Calculated properties

low-cristobalite SiO₂(101) (single-silanol coverage: 4.9 nm⁻²), band of the bend of OH bonded to Si (mixed with the Si-O stretch of OH bonded to Si; motion of the slab's own bonds; 4 modes per cell) at the reacting site after the step O-H* + SiMe3Cl → O-SiMe2Cl* + CH4, 1.6 nm² cell by PBEsol (remark: not checked against measurements; the product may have lower forms; rough, from few k-points) -> IR intensity per cell summed over both in-plane directions 550 km/mol